Computed values

formula & symmetry & case & theory & remark & result \\
\hline
Rb2NiF5 & P4/mmm & - & HSE06 & - & computed largest spacing between adjacent energy levels near the Fermi level 2.859 eV; computed energy gap between occupied and unoccupied states 2.859 eV; maximum atom-resolved spin moment 0.914 μ_B \\
Ba5CrN5 & C2/m, No. 12 & - & LDA & - & computed largest spacing between adjacent energy levels near the Fermi level 0.400 eV; computed energy gap between occupied and unoccupied states 0.061 eV \\
Ag2MgSe4Sn & I-4, No. 82 & tin-site lead, 1 in 4 & HSE06 & doubtful & computed largest spacing between adjacent energy levels near the Fermi level 0.928 eV \\
Al2B3N5 & I-4m2, No. 119 & - & SCAN & - & computed largest spacing between adjacent energy levels near the Fermi level 3.038 eV; computed energy gap between occupied and unoccupied states 3.038 eV \\
AsBiSr2Zn & P-1, No. 2 & strontium-site lutetium (3-fold site), 1 in 12 & HSE06 & - & computed largest spacing between adjacent energy levels near the Fermi level 0.398 eV; computed energy gap between occupied and unoccupied states 0.000 eV \\
MgCr2Te4 & I41/amd & Zn substituting for Cr, 1 in 8 & HSE06 & - & computed largest spacing between adjacent energy levels near the Fermi level 0.482 eV; computed energy gap between occupied and unoccupied states 0.000 eV; total spin moment per cell 20 μ_B; maximum atom-resolved spin moment 3.325 μ_B \\
Cu2Li2O6Te & C2/m, No. 12 & lithium-site sodium, 1 in 8 & BEEF-vdW & doubtful & computed largest spacing between adjacent energy levels near the Fermi level 0.941 eV \\
BeI4Zn & I222, No. 23 & zinc-site copper, 1 in 8 & HSE06+D3 & - & computed largest spacing between adjacent energy levels near the Fermi level 2.928 eV; computed energy gap between occupied and unoccupied states 1.350 eV; total spin moment per cell 1 μ_B; maximum atom-resolved spin moment 0.430 μ_B \\